First-principles data

(11-20)-oriented rhombohedral TiHfN2 surface (No. 166), slab thickness = 7.7 Å | r2SCAN+SOC (remark: doubtful: it includes the strain energy of another functional's geometry) | specific surface energy: 2.95 J/m²
orthorhombic TeSO4 (No. 46) | DFT (PBEsol) | computed energy band gap: 2.88 eV